Simulation summary

hybrid DFT (HSE06) gives RbLiH2Br2Cl2 (C2) a cell volume per atom of 27 A^3/atom.